| crystal | symmetry | system | theory | remark | result |
|---|---|---|---|---|---|
| MgPbSe2 | C2/m | (100) surface, 10.1 Å film | DFT-PBEsol | - | ionization potential (IP) 4.00 eV |
| CuTa2O6 | Imm2 | - | r2SCAN+rVV10 | - | calculated energy separation between the highest filled and lowest empty states 1.133 eV |
| SrGa4O7 | C2/c | Zn on the Ga site (ZnGa) (site 1 of 2), 1/8 substitution | OFR2 | - | total spin moment per cell 1 μB; highest spin magnetic moment among all atomic sites 0.377 μB |
| Ba2Se3S | P1 | - | DFT-HSE06 | - | lattice parameter a 4.933 angstrom; cell parameter along the b axis 5.387 angstrom; length of lattice vector c 8.584 angstrom |
| Ba2V3O9 | P2_1 | P on the vanadium site (P_V) (site 1 of 3), 1/6 substitution | PBEsol+DMFT | - | largest persistent d-electron local moment in the paramagnet 1.004 μB; max. instantaneous d moment 1.578 μB |
| Y3PTe2 | - | (10-10) thin film, ca. 11 Å thick, in the ordered crystal's own setting, outermost Te sites occupied by S | DFT-r2SCAN | - | density of states within about 0.2 eV of the Fermi energy 0.497 states/eV per atom |
| YGaSc4Al4N10 | C2 | - | DFT-PBEsol | - | calculated band gap Eg 0.95 eV |
| MoReS3Te | Pm | two-dimensional crystal, 3 monolayers | rVV10 | doubtful | work function 4.03 eV |
| CrIr(100) surface | Cmmm | 8.6 Å slab | r2SCAN+rVV10 | doubtful: the run may have ended in a false, metastable or unconverged electronic or spin state | work function 4.40 eV |
| HgZn2O3 | Fdd2 | Cd substituting for Zn (site 1 of 3), 1 in 8 | DFT-HSE06 | doubtful: it includes the strain energy of another functional's geometry | ΔE_sub 0.96 eV |
| Sn2Se3Te | Pm | neutral Se on the Te site (SeTe), 24-atom simulation cell, with respect to the elemental phases | rVV10 | doubtful: it relaxed to a cell whose proportions differ from the given one's by over 8% | E_form -0.42 eV |
| SnTe3(100) surface | P4/nmm | 4.4 Å slab | DFT-r2SCAN | - | mean NN distance 2.827 angstrom; distance between the top and bottom atomic planes of the slab 2.494 angstrom; shortest interatomic distance 2.715 angstrom |
| CaMgGa2(110) surface | Fm-3m | 12.2 Å slab | DFT-HSE06 | doubtful | work function 3.63 eV |
| HfTi2Te2Se4 | C2/c | - | rev-vdW-DF2 | - | density of states within about 0.4 eV of the Fermi energy 0.424 states/eV per atom; E_mix (ref. HfTi2Se6 and HfTi2Te6, both P-31c) 7.955 meV per atom |
| Rb2NbO3F | - | (100) film, about 10 Å thick | DFT-HSE06 | - | calculated band gap Eg 1.86 eV |
| AgCu2TiS4 | I-42m | Cl on the S site (ClS), 1/16 substitution | DFT-HSE06 | - | ΔE_sub -1.65 eV |